crystal & case & theory & remark & stable charge state at the VBM of amorphous ZrO2 [e] & stable charge state at the CBM of amorphous ZrO2 [e] \\
\hline
an O vacancy near the interface of amorphous ZrO2 on amorphous Al2O3 & 5.6 Å into the amorphous ZrO2 from interface 2, at a site bonded to 3 Zr & HISS & one site in one model; shallow levels aren't counted; a nearby site is lower; a lower state of another sort isn't counted; the defect moves or rebonds away from this site; includes a wider rearrangement of the stack; a lower structure may be missing & 2 & 0.00 \\
interstitial H near the interface of amorphous ZrO2 on amorphous SiO2 & 1.3 Å into the amorphous SiO2 from interface 1, bonded to 1 O at charge +1, bonded to 1 Si at charge -1 & hybrid DFT (HSE06) & one site in one model; shallow levels aren't counted; its depth differs with its charge & 1 & -1 \\